{"formula": "vanadium cobalt antimonide (V4Co5Sb5)", "sg": "I-4, #82", "case": "(100)-plane biaxial strain: +2%", "xc": "DFT-PBEsol", "remark": "doubtful", "average electron effective mass [mₑ]": 1.05}